formula, space group, method, calculated least direct gap with spin-orbit coupling [eV]
KThSb2Se6, P21/c, r2SCAN+rVV10, 1.09